Relaxed structures from a DFT study of the ligand transfer F* + SOCl2 → Cl* + SOFCl, which hands Cl to a top Zn atom (originally bonded to 5 F) on ZnF2(110)

They can include metastable forms and reference structures, such as a clean host or a free molecule. Learned potentials proposed many of the starting structures, and made any amorphous part.

A slab (Cl2F96OSZn48), relaxed in r2SCAN+rVV10 with the first 40 atoms held:
148
Lattice="13.2354 0 0 6.6177 12.4841 0 0 0 27.5" pbc="T T F"
F 0.038 0 6
F 6.654 0 6
F 6.655 3.121 6
F 13.273 3.121 6
F 6.655 6.242 6
F 13.272 6.242 6
F 6.656 9.364 6
F 13.272 9.363 6
F 4.474 1.561 6.997
F 11.092 1.561 6.997
F 4.474 4.682 6.997
F 11.091 4.682 6.997
F 4.474 7.803 6.997
F 11.091 7.803 6.997
F 11.091 10.924 6.997
F 17.709 10.924 6.997
Zn 6.56 1.561 7.133
Zn 13.178 1.561 7.133
Zn 6.56 4.682 7.133
Zn 13.178 4.682 7.133
Zn 6.56 7.803 7.133
Zn 13.178 7.803 7.133
Zn 6.56 10.924 7.133
Zn 13.178 10.924 7.133
F 2.024 1.561 7.246
F 8.642 1.561 7.245
F 8.642 4.682 7.246
F 15.259 4.682 7.246
F 8.642 7.803 7.246
F 15.259 7.803 7.245
F 8.642 10.924 7.246
F 15.259 10.924 7.246
Zn 3.267 0 7.311
Zn 9.885 0 7.311
Zn 3.267 3.121 7.311
Zn 9.884 3.121 7.311
Zn 9.884 6.242 7.311
Zn 16.502 6.242 7.311
Zn 9.884 9.363 7.311
Zn 16.502 9.363 7.311
F 6.463 0 8.559
F 13.081 0.003 8.558
F 6.465 3.123 8.561
F 13.079 3.124 8.556
F 6.465 6.241 8.56
F 13.079 6.24 8.556
F 6.462 9.364 8.559
F 13.08 9.362 8.559
F 3.403 0.002 9.262
F 10.024 0.011 9.263
F 3.398 3.121 9.264
F 10.019 3.138 9.277
F 3.399 6.243 9.265
F 10.018 6.225 9.276
F 10.024 9.353 9.262
F 16.64 9.364 9.263
F 1.324 1.561 10.44
F 7.938 1.561 10.449
F 14.557 4.681 10.447
F 7.936 7.803 10.449
F 14.56 7.805 10.435
F 7.939 10.925 10.434
F 14.556 10.921 10.436
Zn 13.233 3.119 10.546
F 7.938 4.681 10.478
Zn 13.234 6.248 10.546
Zn 9.928 10.925 10.544
Zn 16.544 10.923 10.546
Zn 6.62 0 10.562
Zn 3.309 1.561 10.558
Zn 9.929 1.572 10.569
Zn 6.616 3.119 10.561
Zn 3.309 4.682 10.555
Zn 9.926 4.682 10.624
Zn 6.615 6.243 10.559
Zn 9.926 7.791 10.566
Zn 16.544 7.803 10.557
Zn 6.618 9.364 10.561
Zn 13.235 9.365 10.562
Zn 6.618 12.482 10.558
F 5.292 1.555 10.666
F 11.922 1.559 10.678
F 5.292 4.681 10.665
F 11.924 4.683 10.699
F 5.292 7.808 10.667
F 11.919 7.804 10.677
F 11.914 10.924 10.674
F 18.532 10.925 10.673
F 9.827 9.379 11.833
F 16.444 12.469 11.837
F 3.214 0.003 11.853
F 3.225 3.124 11.857
F 9.856 3.098 11.886
F 16.458 6.24 11.857
F 9.845 6.267 11.886
F 16.451 9.36 11.854
F 13.434 6.265 12.548
F 6.709 3.101 12.559
F 13.426 3.107 12.553
F 6.708 6.259 12.558
F 6.752 9.375 12.564
F 13.399 9.367 12.565
F 6.786 12.473 12.561
F 13.376 12.475 12.563
Zn 3.345 0.012 13.804
F 11.237 1.515 13.813
Zn 3.366 3.123 13.806
F 11.251 4.701 13.779
Zn 3.356 6.241 13.806
F 11.226 7.841 13.831
Zn 9.976 9.387 13.779
Zn 16.577 9.352 13.806
Zn 16.593 12.462 13.785
F 4.59 1.56 13.914
Zn 9.968 3.095 13.876
F 4.595 4.687 13.925
F 8.732 4.67 13.93
Zn 13.314 4.687 13.885
Zn 9.959 6.261 13.876
F 4.589 7.802 13.913
F 11.214 10.938 13.882
F 17.832 10.908 13.889
Zn 6.683 1.554 13.994
Zn 13.287 1.55 13.966
Zn 6.685 4.68 13.973
Zn 6.675 7.81 13.985
Zn 13.281 7.801 13.991
Zn 6.675 10.924 13.998
Zn 13.293 10.92 13.992
F 8.754 1.506 14.088
F 2.133 1.579 14.126
F 15.375 4.677 14.119
F 15.368 7.785 14.134
F 8.746 7.864 14.075
F 8.759 10.943 14.126
F 15.376 10.906 14.125
F 13.21 0.01 15.133
F 6.623 3.123 15.125
F 13.166 3.142 15.112
F 6.647 6.243 15.124
F 13.166 6.204 15.112
F 6.585 9.365 15.137
F 13.208 9.355 15.136
F 13.2 12.477 15.133
O 10.323 3.279 15.999
Cl 10.015 6.135 16.425
S 11.195 4.315 16.537
Cl 11.118 4.08 18.563

A slab (Cl2F96OSZn48), relaxed in r2SCAN+rVV10 with the first 40 atoms held:
148
Lattice="13.2354 0 0 6.6177 12.4841 0 0 0 27.5" pbc="T T F"
F 0.038 0 6
F 6.654 0 6
F 6.655 3.121 6
F 13.273 3.121 6
F 6.655 6.242 6
F 13.272 6.242 6
F 6.656 9.364 6
F 13.272 9.363 6
F 4.474 1.561 6.997
F 11.092 1.561 6.997
F 4.474 4.682 6.997
F 11.091 4.682 6.997
F 4.474 7.803 6.997
F 11.091 7.803 6.997
F 11.091 10.924 6.997
F 17.709 10.924 6.997
Zn 6.56 1.561 7.133
Zn 13.178 1.561 7.133
Zn 6.56 4.682 7.133
Zn 13.178 4.682 7.133
Zn 6.56 7.803 7.133
Zn 13.178 7.803 7.133
Zn 6.56 10.924 7.133
Zn 13.178 10.924 7.133
F 2.024 1.561 7.246
F 8.642 1.561 7.245
F 8.642 4.682 7.246
F 15.259 4.682 7.246
F 8.642 7.803 7.246
F 15.259 7.803 7.245
F 8.642 10.924 7.246
F 15.259 10.924 7.246
Zn 3.267 0 7.311
Zn 9.885 0 7.311
Zn 3.267 3.121 7.311
Zn 9.884 3.121 7.311
Zn 9.884 6.242 7.311
Zn 16.502 6.242 7.311
Zn 9.884 9.363 7.311
Zn 16.502 9.363 7.311
F 6.468 0.003 8.559
F 13.084 0.001 8.559
F 6.469 3.124 8.558
F 13.085 3.122 8.561
F 6.468 6.239 8.557
F 13.084 6.242 8.56
F 6.47 9.362 8.56
F 13.086 9.364 8.559
F 3.395 0.003 9.263
F 10.009 0.011 9.262
F 3.394 3.122 9.265
F 9.995 3.137 9.277
F 3.394 6.242 9.265
F 9.998 6.225 9.276
F 10.01 9.355 9.262
F 16.627 9.361 9.263
F 1.321 1.56 10.453
F 7.927 1.561 10.473
F 7.927 4.683 10.508
F 14.555 4.682 10.455
Zn 6.604 6.248 10.55
F 7.931 7.801 10.467
F 14.557 7.802 10.454
F 7.936 10.929 10.453
Zn 9.923 10.928 10.546
F 14.553 10.922 10.452
Zn 16.542 10.92 10.545
Zn 13.227 0.002 10.563
Zn 3.303 1.563 10.559
Zn 9.921 1.57 10.568
Zn 6.606 3.119 10.551
Zn 13.228 3.12 10.563
Zn 3.302 4.682 10.556
Zn 9.921 4.682 10.623
Zn 13.226 6.242 10.56
Zn 9.923 7.794 10.565
Zn 16.539 7.801 10.56
Zn 6.616 9.367 10.564
Zn 13.232 9.363 10.561
Zn 13.228 12.481 10.56
F 5.287 1.557 10.655
F 11.912 1.56 10.666
F 5.287 4.681 10.657
F 11.914 4.681 10.677
F 5.287 7.811 10.65
F 11.915 7.806 10.665
F 11.91 10.922 10.658
F 18.529 10.922 10.659
F 9.842 9.382 11.834
F 16.468 12.464 11.834
F 3.236 0.007 11.86
F 3.235 3.125 11.863
F 9.854 3.097 11.883
F 16.475 6.238 11.864
F 9.867 6.271 11.883
F 16.465 9.357 11.859
F 6.652 3.105 12.563
F 13.397 3.107 12.561
F 6.65 6.268 12.556
F 13.392 6.253 12.56
F 6.727 9.372 12.569
F 13.377 9.371 12.565
F 6.749 12.479 12.566
F 13.326 12.468 12.565
Zn 3.358 0.016 13.811
Zn 3.313 3.125 13.813
F 11.218 4.666 13.785
Zn 3.335 6.238 13.814
Zn 16.587 9.348 13.81
Zn 9.957 9.392 13.781
Zn 16.585 12.455 13.784
F 11.21 1.51 13.898
Zn 9.976 3.092 13.871
Zn 6.642 4.688 13.903
F 8.704 4.71 13.894
Zn 10 6.265 13.87
F 11.218 7.863 13.88
F 11.209 10.943 13.916
F 17.828 10.899 13.911
F 8.721 1.499 13.978
F 4.59 1.591 13.962
Zn 6.671 1.557 13.982
Zn 13.274 1.552 13.995
F 4.578 4.673 13.97
Zn 13.26 4.682 13.974
F 4.591 7.781 13.957
Zn 6.677 7.799 14.002
F 8.736 7.848 14.019
Zn 13.284 7.813 13.983
Zn 6.671 10.918 13.997
Zn 13.289 10.928 14.002
F 2.129 1.558 14.114
F 15.353 4.689 14.113
F 15.368 7.798 14.115
F 8.753 10.945 14.106
F 15.371 10.905 14.11
F 6.595 0.012 15.142
F 6.734 3.148 15.136
F 13.193 3.124 15.122
F 6.69 6.207 15.133
F 13.167 6.247 15.117
F 6.602 9.355 15.144
F 13.223 9.367 15.139
F 19.838 12.475 15.139
O 9.702 3.256 16.008
Cl 10.066 6.1 16.423
S 8.851 4.307 16.551
Cl 8.943 4.077 18.576

A slab (Cl2F96OSZn48), relaxed in r2SCAN+rVV10 with the first 40 atoms held:
148
Lattice="13.2354 0 0 6.6177 12.4841 0 0 0 27.5" pbc="T T F"
F 0.038 0 6
F 6.654 0 6
F 6.655 3.121 6
F 13.273 3.121 6
F 6.655 6.242 6
F 13.272 6.242 6
F 6.656 9.364 6
F 13.272 9.363 6
F 4.474 1.561 6.997
F 11.092 1.561 6.997
F 4.474 4.682 6.997
F 11.091 4.682 6.997
F 4.474 7.803 6.997
F 11.091 7.803 6.997
F 11.091 10.924 6.997
F 17.709 10.924 6.997
Zn 6.56 1.561 7.133
Zn 13.178 1.561 7.133
Zn 6.56 4.682 7.133
Zn 13.178 4.682 7.133
Zn 6.56 7.803 7.133
Zn 13.178 7.803 7.133
Zn 6.56 10.924 7.133
Zn 13.178 10.924 7.133
F 2.024 1.561 7.246
F 8.642 1.561 7.245
F 8.642 4.682 7.246
F 15.259 4.682 7.246
F 8.642 7.803 7.246
F 15.259 7.803 7.245
F 8.642 10.924 7.246
F 15.259 10.924 7.246
Zn 3.267 0 7.311
Zn 9.885 0 7.311
Zn 3.267 3.121 7.311
Zn 9.884 3.121 7.311
Zn 9.884 6.242 7.311
Zn 16.502 6.242 7.311
Zn 9.884 9.363 7.311
Zn 16.502 9.363 7.311
F 13.082 0 8.56
F 6.463 3.121 8.559
F 13.08 3.123 8.559
F 6.465 6.244 8.561
F 13.08 6.245 8.556
F 6.465 9.362 8.561
F 13.079 9.361 8.556
F 13.081 12.482 8.558
F 10.022 -0.001 9.262
F 3.407 3.121 9.263
F 10.025 3.132 9.262
F 3.4 6.242 9.264
F 10.018 6.26 9.276
F 10.02 9.347 9.277
F 16.635 9.364 9.264
F 10.026 12.473 9.263
F 1.322 1.564 10.435
F 7.94 1.56 10.432
F 7.937 4.682 10.449
F 14.561 4.679 10.434
F 14.558 7.804 10.447
F 7.939 10.923 10.449
F 14.56 10.923 10.44
Zn 3.31 1.561 10.545
Zn 9.929 1.559 10.544
Zn 13.235 6.237 10.546
F 7.939 7.804 10.48
Zn 13.233 9.366 10.546
Zn 0.004 0.001 10.562
Zn 6.62 0.003 10.557
Zn 6.619 3.121 10.56
Zn 13.236 3.119 10.561
Zn 3.31 4.681 10.557
Zn 9.928 4.693 10.565
Zn 6.617 6.242 10.559
Zn 9.927 7.803 10.624
Zn 16.546 7.802 10.554
Zn 6.616 9.365 10.56
Zn 9.93 10.913 10.569
Zn 16.546 10.923 10.557
F 5.298 1.56 10.674
F 11.915 1.56 10.675
F 5.292 4.677 10.668
F 11.921 4.68 10.677
F 5.293 7.803 10.666
F 11.925 7.802 10.699
F 11.923 10.926 10.679
F 18.528 10.931 10.667
F 3.208 0.016 11.836
F 9.828 3.105 11.833
F 3.217 3.125 11.855
F 9.846 6.217 11.885
F 16.458 6.245 11.857
F 9.857 9.387 11.887
F 16.462 9.36 11.857
F 16.449 12.481 11.853
F 13.438 6.22 12.547
F 0.144 0.01 12.563
F 6.792 0.012 12.561
F 6.753 3.11 12.563
F 13.401 3.117 12.566
F 6.709 6.225 12.559
F 6.707 9.384 12.56
F 13.427 9.378 12.554
Zn 3.356 0.024 13.784
Zn 3.346 3.133 13.805
Zn 9.98 3.098 13.779
F 11.228 4.645 13.829
Zn 3.354 6.244 13.805
F 11.252 7.782 13.778
Zn 16.606 9.362 13.805
F 11.238 10.971 13.811
Zn 16.578 12.473 13.803
F 11.216 1.544 13.88
F 4.598 1.576 13.886
F 4.59 4.685 13.914
Zn 9.958 6.223 13.874
F 4.596 7.797 13.927
F 8.733 7.816 13.929
Zn 13.316 7.797 13.884
Zn 9.971 9.391 13.875
F 17.827 10.926 13.912
Zn 6.677 1.561 13.997
Zn 13.295 1.564 13.993
Zn 6.677 4.675 13.984
Zn 13.282 4.682 13.991
Zn 6.687 7.804 13.973
Zn 6.684 10.931 13.993
Zn 13.289 10.934 13.967
F 8.761 1.543 14.128
F 2.144 1.581 14.129
F 8.748 4.619 14.073
F 15.369 4.698 14.135
F 15.376 7.809 14.119
F 15.37 10.903 14.13
F 8.756 10.979 14.089
F 13.201 0.007 15.133
F 6.584 3.119 15.136
F 13.204 3.129 15.136
F 6.652 6.241 15.124
F 13.169 6.28 15.111
F 13.164 9.342 15.113
F 6.624 9.362 15.124
F 13.212 12.474 15.133
O 10.327 9.206 15.996
Cl 10.014 6.35 16.423
S 11.2 8.168 16.528
Cl 11.143 8.405 18.554

A slab (Cl2F96OSZn48), relaxed in r2SCAN+rVV10 with the first 40 atoms held:
148
Lattice="13.2354 0 0 6.6177 12.4841 0 0 0 25" pbc="T T F"
F 0.038 0 6
F 6.654 0 6
F 6.655 3.121 6
F 13.273 3.121 6
F 6.655 6.242 6
F 13.272 6.242 6
F 6.656 9.364 6
F 13.272 9.363 6
F 4.474 1.561 6.997
F 11.092 1.561 6.997
F 4.474 4.682 6.997
F 11.091 4.682 6.997
F 4.474 7.803 6.997
F 11.091 7.803 6.997
F 11.091 10.924 6.997
F 17.709 10.924 6.997
Zn 6.56 1.561 7.133
Zn 13.178 1.561 7.133
Zn 6.56 4.682 7.133
Zn 13.178 4.682 7.133
Zn 6.56 7.803 7.133
Zn 13.178 7.803 7.133
Zn 6.56 10.924 7.133
Zn 13.178 10.924 7.133
F 2.024 1.561 7.246
F 8.642 1.561 7.245
F 8.642 4.682 7.246
F 15.259 4.682 7.246
F 8.642 7.803 7.246
F 15.259 7.803 7.245
F 8.642 10.924 7.246
F 15.259 10.924 7.246
Zn 3.267 0 7.311
Zn 9.885 0 7.311
Zn 3.267 3.121 7.311
Zn 9.884 3.121 7.311
Zn 9.884 6.242 7.311
Zn 16.502 6.242 7.311
Zn 9.884 9.363 7.311
Zn 16.502 9.363 7.311
F 6.464 0 8.559
F 13.081 0.003 8.558
F 6.465 3.123 8.561
F 13.079 3.124 8.556
F 6.465 6.241 8.56
F 13.079 6.24 8.556
F 6.463 9.364 8.559
F 13.08 9.362 8.559
F 3.403 0.002 9.262
F 10.024 0.011 9.263
F 3.398 3.121 9.264
F 10.019 3.138 9.277
F 3.399 6.243 9.265
F 10.017 6.225 9.276
F 10.024 9.353 9.262
F 16.64 9.364 9.263
F 1.324 1.561 10.44
F 7.938 1.561 10.449
F 14.557 4.681 10.447
F 7.936 7.803 10.449
F 14.56 7.805 10.435
F 7.939 10.925 10.434
F 14.556 10.921 10.436
Zn 13.233 3.119 10.546
F 7.938 4.681 10.478
Zn 13.234 6.248 10.546
Zn 9.928 10.925 10.544
Zn 16.544 10.923 10.546
Zn 6.62 0 10.562
Zn 3.309 1.561 10.558
Zn 9.929 1.572 10.569
Zn 6.616 3.119 10.561
Zn 3.309 4.682 10.555
Zn 9.926 4.682 10.624
Zn 6.615 6.243 10.559
Zn 9.926 7.791 10.566
Zn 16.544 7.803 10.557
Zn 6.618 9.364 10.561
Zn 13.235 9.365 10.562
Zn 6.618 12.482 10.558
F 5.292 1.555 10.666
F 11.922 1.559 10.678
F 5.292 4.681 10.665
F 11.924 4.683 10.699
F 5.292 7.808 10.667
F 11.919 7.804 10.677
F 11.914 10.924 10.674
F 18.532 10.925 10.673
F 9.827 9.379 11.833
F 16.444 12.469 11.837
F 3.214 0.003 11.853
F 3.225 3.124 11.857
F 9.856 3.098 11.886
F 16.458 6.24 11.857
F 9.845 6.267 11.886
F 16.451 9.36 11.854
F 13.434 6.265 12.548
F 6.709 3.101 12.559
F 13.426 3.107 12.553
F 6.708 6.259 12.558
F 6.752 9.375 12.564
F 13.398 9.367 12.565
F 6.786 12.473 12.561
F 13.376 12.475 12.563
Zn 3.345 0.012 13.804
F 11.237 1.515 13.813
Zn 3.366 3.123 13.806
F 11.251 4.701 13.779
Zn 3.356 6.241 13.806
F 11.226 7.841 13.831
Zn 9.976 9.387 13.779
Zn 16.577 9.352 13.806
Zn 16.593 12.462 13.785
F 4.59 1.56 13.914
Zn 9.968 3.095 13.876
F 4.595 4.687 13.925
F 8.732 4.67 13.931
Zn 13.314 4.687 13.885
Zn 9.959 6.261 13.876
F 4.589 7.802 13.914
F 11.214 10.938 13.882
F 17.832 10.908 13.889
Zn 6.683 1.554 13.994
Zn 13.287 1.55 13.966
Zn 6.685 4.681 13.973
Zn 6.675 7.81 13.985
Zn 13.281 7.802 13.991
Zn 6.675 10.924 13.998
Zn 13.293 10.92 13.992
F 8.754 1.506 14.089
F 2.133 1.579 14.126
F 15.375 4.677 14.119
F 15.368 7.786 14.134
F 8.746 7.864 14.075
F 8.759 10.943 14.126
F 15.376 10.906 14.125
F 13.21 0.01 15.133
F 6.623 3.123 15.125
F 13.166 3.143 15.112
F 6.647 6.243 15.124
F 13.166 6.205 15.111
F 6.585 9.365 15.137
F 13.208 9.355 15.136
F 13.2 12.477 15.133
O 10.324 3.279 15.999
Cl 10.015 6.135 16.425
S 11.195 4.316 16.536
Cl 11.119 4.081 18.563

A slab (Cl2F96OSZn48), relaxed in r2SCAN+rVV10 with the first 40 atoms held:
148
Lattice="13.2354 0 0 6.6177 12.4841 0 0 0 25" pbc="T T F"
F 0.038 0 6
F 6.654 0 6
F 6.655 3.121 6
F 13.273 3.121 6
F 6.655 6.242 6
F 13.272 6.242 6
F 6.656 9.364 6
F 13.272 9.363 6
F 4.474 1.561 6.997
F 11.092 1.561 6.997
F 4.474 4.682 6.997
F 11.091 4.682 6.997
F 4.474 7.803 6.997
F 11.091 7.803 6.997
F 11.091 10.924 6.997
F 17.709 10.924 6.997
Zn 6.56 1.561 7.133
Zn 13.178 1.561 7.133
Zn 6.56 4.682 7.133
Zn 13.178 4.682 7.133
Zn 6.56 7.803 7.133
Zn 13.178 7.803 7.133
Zn 6.56 10.924 7.133
Zn 13.178 10.924 7.133
F 2.024 1.561 7.246
F 8.642 1.561 7.245
F 8.642 4.682 7.246
F 15.259 4.682 7.246
F 8.642 7.803 7.246
F 15.259 7.803 7.245
F 8.642 10.924 7.246
F 15.259 10.924 7.246
Zn 3.267 0 7.311
Zn 9.885 0 7.311
Zn 3.267 3.121 7.311
Zn 9.884 3.121 7.311
Zn 9.884 6.242 7.311
Zn 16.502 6.242 7.311
Zn 9.884 9.363 7.311
Zn 16.502 9.363 7.311
F 6.468 0.003 8.559
F 13.084 0.001 8.56
F 6.469 3.124 8.558
F 13.085 3.122 8.561
F 6.468 6.239 8.558
F 13.084 6.242 8.56
F 6.47 9.362 8.56
F 13.086 9.363 8.559
F 3.395 0.003 9.263
F 10.009 0.011 9.262
F 3.394 3.121 9.265
F 9.995 3.138 9.277
F 3.394 6.242 9.266
F 9.999 6.225 9.276
F 10.01 9.354 9.262
F 16.627 9.361 9.263
F 1.321 1.56 10.453
F 7.927 1.561 10.473
F 7.927 4.683 10.508
F 14.556 4.682 10.455
F 7.931 7.801 10.466
F 14.557 7.802 10.454
F 7.936 10.929 10.453
Zn 9.924 10.928 10.546
F 14.553 10.922 10.452
Zn 16.542 10.92 10.545
Zn 13.227 0.001 10.563
Zn 3.303 1.563 10.559
Zn 9.921 1.57 10.568
Zn 6.606 3.118 10.551
Zn 13.228 3.12 10.563
Zn 3.302 4.682 10.556
Zn 9.921 4.682 10.624
Zn 6.605 6.248 10.55
Zn 13.227 6.242 10.561
Zn 9.924 7.794 10.565
Zn 16.539 7.801 10.56
Zn 6.616 9.367 10.564
Zn 13.232 9.362 10.561
Zn 13.229 12.48 10.561
F 5.287 1.556 10.655
F 11.912 1.56 10.666
F 5.287 4.681 10.657
F 11.914 4.681 10.677
F 5.287 7.811 10.65
F 11.915 7.806 10.666
F 11.91 10.921 10.658
F 18.529 10.922 10.659
F 9.842 9.382 11.833
F 16.468 12.464 11.834
F 3.236 0.007 11.859
F 3.235 3.125 11.863
F 9.853 3.096 11.884
F 16.475 6.238 11.864
F 9.867 6.27 11.883
F 16.466 9.357 11.859
F 6.653 3.105 12.563
F 13.397 3.107 12.561
F 6.65 6.268 12.556
F 13.393 6.253 12.56
F 6.727 9.372 12.569
F 13.378 9.371 12.565
F 6.75 12.479 12.566
F 13.327 12.468 12.565
Zn 3.358 0.016 13.811
Zn 3.315 3.124 13.813
F 11.218 4.665 13.783
Zn 3.335 6.237 13.814
Zn 16.587 9.347 13.81
Zn 9.957 9.391 13.781
Zn 16.585 12.455 13.784
F 11.211 1.509 13.898
Zn 9.977 3.091 13.871
Zn 6.643 4.687 13.904
F 8.704 4.709 13.894
Zn 10.001 6.265 13.871
F 11.219 7.863 13.88
F 11.209 10.943 13.916
F 17.828 10.899 13.91
F 8.722 1.499 13.979
F 4.591 1.59 13.963
Zn 6.672 1.557 13.982
Zn 13.275 1.552 13.996
F 4.579 4.672 13.971
Zn 13.261 4.681 13.973
F 4.591 7.781 13.957
Zn 6.678 7.799 14.002
F 8.736 7.848 14.018
Zn 13.284 7.813 13.983
Zn 6.671 10.918 13.997
Zn 13.289 10.927 14.002
F 2.13 1.558 14.114
F 15.354 4.688 14.113
F 15.368 7.798 14.116
F 8.753 10.945 14.106
F 15.371 10.905 14.111
F 6.596 0.012 15.142
F 6.735 3.148 15.136
F 13.192 3.124 15.123
F 6.691 6.206 15.133
F 13.166 6.246 15.117
F 6.601 9.355 15.144
F 13.223 9.367 15.14
F 19.838 12.475 15.139
O 9.703 3.256 16.008
Cl 10.066 6.102 16.42
S 8.852 4.308 16.551
Cl 8.945 4.08 18.576

A slab (Cl2F96OSZn48), relaxed in r2SCAN+rVV10 with the first 40 atoms held:
148
Lattice="13.2354 0 0 6.6177 12.4841 0 0 0 25" pbc="T T F"
F 0.038 0 6
F 6.654 0 6
F 6.655 3.121 6
F 13.273 3.121 6
F 6.655 6.242 6
F 13.272 6.242 6
F 6.656 9.364 6
F 13.272 9.363 6
F 4.474 1.561 6.997
F 11.092 1.561 6.997
F 4.474 4.682 6.997
F 11.091 4.682 6.997
F 4.474 7.803 6.997
F 11.091 7.803 6.997
F 11.091 10.924 6.997
F 17.709 10.924 6.997
Zn 6.56 1.561 7.133
Zn 13.178 1.561 7.133
Zn 6.56 4.682 7.133
Zn 13.178 4.682 7.133
Zn 6.56 7.803 7.133
Zn 13.178 7.803 7.133
Zn 6.56 10.924 7.133
Zn 13.178 10.924 7.133
F 2.024 1.561 7.246
F 8.642 1.561 7.245
F 8.642 4.682 7.246
F 15.259 4.682 7.246
F 8.642 7.803 7.246
F 15.259 7.803 7.245
F 8.642 10.924 7.246
F 15.259 10.924 7.246
Zn 3.267 0 7.311
Zn 9.885 0 7.311
Zn 3.267 3.121 7.311
Zn 9.884 3.121 7.311
Zn 9.884 6.242 7.311
Zn 16.502 6.242 7.311
Zn 9.884 9.363 7.311
Zn 16.502 9.363 7.311
F 13.081 0 8.558
F 6.464 3.121 8.558
F 13.082 3.125 8.558
F 6.465 6.244 8.56
F 13.08 6.246 8.555
F 6.465 9.362 8.56
F 13.08 9.359 8.555
F 13.082 12.481 8.558
F 3.402 3.124 9.262
F 10.023 3.136 9.262
F 3.393 6.242 9.265
F 10.018 6.261 9.279
F 10.018 9.344 9.279
F 16.628 9.363 9.265
F 10.023 12.47 9.262
F 16.637 12.482 9.262
F 1.321 1.563 10.432
F 7.939 1.559 10.432
F 14.558 4.683 10.441
F 14.559 10.923 10.442
Zn 3.31 1.562 10.541
Zn 9.927 1.56 10.541
F 7.936 4.684 10.454
Zn 13.23 6.237 10.543
F 7.937 7.803 10.483
F 14.554 7.803 10.457
Zn 13.23 9.368 10.543
F 7.936 10.922 10.453
Zn 0.002 0 10.559
Zn 6.618 0.004 10.559
Zn 6.619 3.121 10.559
Zn 13.235 3.118 10.559
Zn 3.308 4.682 10.559
Zn 9.927 4.696 10.573
Zn 6.613 6.242 10.56
Zn 9.924 7.802 10.631
Zn 16.543 7.803 10.555
Zn 6.613 9.364 10.56
Zn 9.927 10.91 10.572
Zn 16.544 10.923 10.559
F 5.296 1.561 10.669
F 11.914 1.561 10.668
F 5.291 4.676 10.662
F 11.921 4.68 10.676
F 5.289 7.803 10.66
F 11.924 7.803 10.704
F 11.921 10.926 10.676
F 18.526 10.93 10.663
F 3.211 0.019 11.83
F 9.829 3.102 11.83
F 3.216 3.125 11.854
F 9.857 6.22 11.895
F 16.462 6.246 11.859
F 9.856 9.386 11.894
F 16.462 9.36 11.86
F 16.452 12.481 11.853
F 0.13 0.013 12.56
F 6.787 0.011 12.562
F 6.747 3.109 12.56
F 13.404 3.11 12.562
F 6.693 6.226 12.559
F 13.422 6.221 12.553
F 6.693 9.381 12.558
F 13.421 9.385 12.554
Zn 3.365 0.026 13.776
Zn 3.344 3.133 13.805
Zn 9.984 3.095 13.776
F 11.238 4.642 13.804
Zn 3.36 6.244 13.808
F 11.244 7.803 13.809
Zn 16.597 9.362 13.808
F 11.238 10.964 13.804
Zn 16.577 12.472 13.805
F 11.217 1.543 13.884
F 4.599 1.578 13.882
F 4.587 4.683 13.92
Zn 9.959 6.22 13.894
F 4.592 7.802 13.946
F 8.728 7.804 13.919
Zn 13.312 7.803 13.861
Zn 9.96 9.385 13.89
F 17.822 10.924 13.92
Zn 6.678 1.56 13.996
Zn 13.296 1.561 13.997
Zn 6.677 4.673 13.984
Zn 13.284 4.673 13.977
Zn 6.685 7.803 13.978
Zn 6.677 10.932 13.984
Zn 13.284 10.932 13.978
F 8.761 1.541 14.125
F 2.144 1.581 14.125
F 8.747 4.61 14.052
F 15.364 4.701 14.125
F 15.368 7.803 14.104
F 15.364 10.904 14.126
F 8.747 10.994 14.053
F 13.204 0.003 15.133
F 6.584 3.118 15.133
F 13.204 3.131 15.134
F 6.654 6.239 15.123
F 13.184 6.278 15.119
F 13.183 9.328 15.12
F 6.651 9.367 15.122
F 13.205 12.475 15.133
Cl 10.1 6.193 16.402
Cl 10.101 9.408 16.405
S 11.576 7.802 16.629
O 11.969 7.8 17.999
